Calculated properties

Zr2Ta2NbCo in C2/m by r²SCAN (remark: doubtful: the average over energy may be far from the value at the Fermi level itself, and can even change the other way) -> density of states within about 0.2 eV of the Fermi level 0.655 states/eV per atom
tetragonal Ag2Ga2Y in No. 139, using the YAg2Si2 cell parameters by SCAN+rVV10 -> density of states within about 0.2 eV of the Fermi level 0.485 states/eV per atom
cubic Au3Cr in No. 221, (001)-plane biaxial strain: +2%, cell clamped out of plane by r²SCAN -> density of states within about 0.2 eV of the Fermi level 0.329 states/eV per atom, mean Fermi velocity 7.124 10⁵ m/s, spin polarisation near the Fermi level -16.45 %, largest spin moment on one atom 4.109 μB, orbital moment of the most magnetic element -0.026 μB, energy relative to the unstrained cell 11.59 meV/atom
niobium gallium carbide MAX phase by GGA-PBEsol -> density of states within about 0.2 eV of the Fermi level 0.426 states/eV per atom
monoclinic Ge3Ti2Zr2 in No. 12 by SOGGA11 -> density of states within about 0.2 eV of the Fermi level 0.648 states/eV per atom
tetragonal Fe7Si in No. 139 by LDA -> density of states within about 0.2 eV of the Fermi level 0.938 states/eV per atom, spin polarisation near the Fermi level 32.10 %, shear modulus (Hill average) 117.5 GPa, Young's modulus (Hill average) 305.0 GPa, elastic constant C11 436.5 GPa, elastic constant C12 94.29 GPa
Hf4PbC2Se in P-6m2 by TM -> density of states within about 0.2 eV of the Fermi level 0.293 states/eV per atom
rhombohedral cadmium diphosphide in No. 160 by r2SCAN+rVV10 -> density of states within about 0.2 eV of the Fermi level 0.104 states/eV per atom
monoclinic CuPt in No. 5, -3.6% (100) biaxial strain by r²SCAN (remark: doubtful: the average over energy may be far from the value at the Fermi level itself, and can even change the other way) -> density of states within about 0.2 eV of the Fermi level 0.594 states/eV per atom
PbHg4Se2Te3 in C2/m by PBEsol+D3(BJ) -> density of states within about 0.2 eV of the Fermi level 0.394 states/eV per atom
monoclinic Hf5O2Zr in No. 5 by optB88-vdW -> density of states within about 0.2 eV of the Fermi level 0.343 states/eV per atom
tetragonal GePt6Ta in No. 123 by LAK -> density of states within about 0.2 eV of the Fermi level 0.502 states/eV per atom
cubic Ir2Ta in No. 227 by r²SCAN -> density of states within about 0.2 eV of the Fermi level 1.181 states/eV per atom, shear modulus (Hill average) 133.4 GPa, Young's modulus (Hill average) 351.5 GPa, elastic constant C11 454.9 GPa, elastic constant C12 252.9 GPa, elastic constant C44 160.8 GPa
tetragonal AsGeNiZr in No. 129, under 8 GPa by GGA-PBEsol -> density of states within about 0.2 eV of the Fermi level 0.686 states/eV per atom, spin polarisation near the Fermi level -23.38 %, largest spin moment on one atom 0.165 μB
Sr2AuCd3 in Imm2 by WC -> density of states within about 0.2 eV of the Fermi level 0.674 states/eV per atom
Fe5SbAs3 in Imm2, +4.5% shear strain between [001] and [100] by GGA-PBEsol -> density of states within about 0.2 eV of the Fermi level 0.820 states/eV per atom, spin polarisation near the Fermi level -24.04 %, largest spin moment on one atom 1.919 μB, energy relative to the unstrained cell 6.351 meV/atom, shear stress 3.313 GPa
tetragonal CoNb4Zr in No. 123 by r²SCAN -> density of states within about 0.2 eV of the Fermi level 1.235 states/eV per atom
rhombohedral Ga2Se2Te in No. 160, using the Sb2Se2Te cell parameters by LDA -> density of states within about 0.2 eV of the Fermi level 0.420 states/eV per atom
rhombohedral CoPd3Pt2 in No. 155 by r²SCAN -> density of states within about 0.2 eV of the Fermi level 1.026 states/eV per atom, spin polarisation near the Fermi level -65.14 %, largest spin moment on one atom 2.297 μB
monoclinic GePd2Si in No. 4, using the Ni2GeSi cell parameters by r²SCAN -> density of states within about 0.2 eV of the Fermi level 0.251 states/eV per atom
cubic Cl6Cs2KV in No. 225 by AM05 (remark: doubtful: the average over energy may be far from the value at the Fermi level itself, and can even change the other way) -> density of states within about 0.2 eV of the Fermi level 0.786 states/eV per atom
tetragonal CoGe2NiPt2 in No. 115 by r²SCAN -> density of states within about 0.2 eV of the Fermi level 0.433 states/eV per atom
orthorhombic CrMoTa4 in No. 38 by TM -> density of states within about 0.2 eV of the Fermi level 0.879 states/eV per atom
tetragonal PPbPt5 in No. 123 by r²SCAN -> density of states within about 0.2 eV of the Fermi level 0.328 states/eV per atom